DFT results

[rev-vdW-DF2] atomic F on the Si-terminated C54-TiSi2(111) surface, axes a < b < c, the most weakly bound atom of an adsorbed layer of 4.4 F atoms/nm² (3 per cell), with the others left on the surface, most stable site (remark: the clean surface is partly reconstructed; metastable, as a structure with another adatom moved lies lower): maximum displacement of a substrate atom due to all F atoms in the supercell = 0.31 angstrom, energy cost of the host-lattice distortion caused by all F atoms in the cell together = 0.47 eV